First-principles data

According to HSE06//r²SCAN+rVV10, the reaction H(g) → H(surface) on H-terminated Si(110) (one H per top Si atom) with 6.4 H per nm² additionally adsorbed (1.25 nm² cell) (remark: r2SCAN+rVV10 missed its lab check on metals; a rebuilt layer, which a real surface needn't reach) has a mean ΔE_rxn from zero up to this coverage of -2.22 eV.
According to rev-vdW-DF2//r²SCAN+rVV10, the reaction HBr(g) → HBr(surface, split or whole) on initially bare (101̄0)-oriented AlN after a surface uptake of 9.7 × 10¹⁴ HBr/cm² (0.93 nm² cell) (remark: not checked against measurements; a rebuilt layer, which a real surface needn't reach) has a mean ΔE_rxn from zero up to this coverage of -2.12 eV and an average reaction energy from 6.5 per nm² to this coverage of -0.71 eV.
According to rev-vdW-DF2//r²SCAN+rVV10, the reaction OH(surface) + 1/2 F2(g) → F(surface) + 1/2 O2(g) + 1/2 H2(g) on 4H-SiC(0001) surface with one OH on every topmost Si atom, after substitution of F for 3.1 OH per nm² (0.98 nm² cell) (remark: r2SCAN+rVV10 missed its lab check on metals; on the hexagonally stacked one of this polytype's two terraces; the starting surface has a lower form) has a mean ΔE_rxn from zero up to this coverage of -0.49 eV.
At the RPBE//r²SCAN+rVV10 level, the reaction 1/2 O2(g) → O(surface) on initially clean Cu(111) after adsorption of 9.1 O atoms per nm² (0.66 nm² cell) (remark: r2SCAN+rVV10 missed its lab check; a rebuilt layer, which a real surface needn't reach) shows a mean ΔE_rxn from zero up to this coverage of -1.13 eV and an average reaction energy from 6.1 per nm² to this coverage of -1.24 eV.
According to RPBE//r²SCAN+rVV10, the reaction 1/2 I2(g) → I(surface) on initially clean Al(110) after adsorption of 1.1 I atoms per nm² (0.90 nm² cell) (remark: r2SCAN+rVV10 missed its lab check) has a mean ΔE_rxn from zero up to this coverage of -1.29 eV.
According to r²SCAN+rVV10, the reaction HBr(g) → Br(surface) + 1/2 H2(g) on initially clean Ru(0001) after adsorption of 15.9 Br atoms per nm² (0.76 nm² cell) (remark: this method missed its lab check; a rebuilt layer, which a real surface needn't reach) has a mean ΔE_rxn from zero up to this coverage of -0.76 eV.
According to RPBE//r²SCAN+rVV10, the reaction O(surface) + F2(g) → 2 F(surface) + 1/2 O2(g) on α-cristobalite SiO2(101) with 4.9 F per nm², after replacing 1.8 O per nm² by 2 F each (1.63 nm² cell) (remark: not checked against measurements) has a mean ΔE_rxn from zero up to this coverage of -3.54 eV.
According to RPBE//r²SCAN+rVV10, the reaction H(g) → H(surface) on rearranged form of bare C54-TiSi2(001), after adsorbing 11.5 H per nm² (1.57 nm² cell) (remark: not checked against measurements; a rebuilt layer, which a real surface needn't reach) has a mean ΔE_rxn from zero up to this coverage of -2.29 eV.
At the rev-vdW-DF2//r²SCAN+rVV10 level, the reaction HCl(g) → HCl(surface, split or whole) on initially bare β-Si3N4(10-10), after adsorbing 3.0 HCl per nm² (1.32 nm² cell) (remark: not checked against measurements; a rebuilt layer, which a real surface needn't reach) shows a mean ΔE_rxn from zero up to this coverage of -4.01 eV and an average reaction energy from 2.3 per nm² to this coverage of -3.65 eV.
At the RPBE//r²SCAN+rVV10 level, the reaction H(g) → H(surface) on initially clean Ni(111) after adsorption of 6.4 H atoms per nm² (0.62 nm² cell) (remark: r2SCAN+rVV10 missed its lab check; its electronic state is in doubt) shows a mean ΔE_rxn from zero up to this coverage of -2.66 eV.
According to r²SCAN+rVV10, the reaction H(g) → H(surface) on initially bare CoSi2(111), ending in a Si-Co-Si trilayer, after adsorbing 8.2 H per nm² (1.10 nm² cell) (remark: not checked against measurements) has a mean ΔE_rxn from zero up to this coverage of -2.89 eV.
According to RPBE//r²SCAN+rVV10, the reaction OH(surface) + 1/2 Cl2(g) → Cl(surface) + 1/2 O2(g) + 1/2 H2(g) on hydroxylated (0001) face of hexagonal-phase La₂O₃ in a rearranged configuration with OH, after exchanging 2.5 OH per square nanometer for chlorine (1.20 nm² cell) (remark: not checked against measurements) has a mean ΔE_rxn from zero up to this coverage of 0.59 eV.
According to rev-vdW-DF2//r²SCAN+rVV10, the reaction H(g) → H(surface) on initially clean NiAl(110) after adsorption of 4.3 H atoms per nm² (0.92 nm² cell) (remark: r2SCAN+rVV10 missed its lab check) has a mean ΔE_rxn from zero up to this coverage of -2.73 eV.
According to rev-vdW-DF2//r²SCAN+rVV10, the reaction HF(g) → F(surface) + 1/2 H2(g) on initially bare Si0.5Ge0.5(100), with buckled dimers (p(2×2)), after adsorbing 9.8 F per nm² (1.23 nm² cell) (remark: r2SCAN+rVV10 missed its lab check on metals; a rebuilt layer, which a real surface needn't reach; one random arrangement of the alloy) has a mean ΔE_rxn from zero up to this coverage of -1.55 eV.
According to RPBE//r²SCAN+rVV10, the reaction O(surface) + 2 HBr(g) → 2 Br(surface) + H2O(g) on previously bare (111) facet of bixbyite-phase In₂O₃ on which O atoms at an areal density of 5.1 nm⁻² have each been replaced with 2 Br (1.78 nm² cell) (remark: not checked against measurements; a rebuilt layer, which a real surface needn't reach) has a mean ΔE_rxn from zero up to this coverage of -1.46 eV and an average reaction energy from 3.4 per nm² to this coverage of -1.00 eV.
At the rev-vdW-DF2//r²SCAN+rVV10 level, the reaction F(g) → F(surface) on initially clean RuAl(110) after adsorption of 1.0 F atoms per nm² (1.00 nm² cell) (remark: r2SCAN+rVV10 missed its lab check; r2SCAN+rVV10's magnetism here may be an artefact) shows a mean ΔE_rxn from zero up to this coverage of -4.69 eV.